First-principles data

formula, system, method, remark, ¹¹⁵In NQCC (C_Q) [MHz]
InGaZnO4 in a low-density amorphous state at 4.75 g/cm³, "In atom (bonded to 5 O at 2.03 to 2.40 Å), quenched sample no. 1, free of defects", LAK on r2SCAN geometries, "such values missed their lab check, which had only other elements; a learned potential made the glass", 314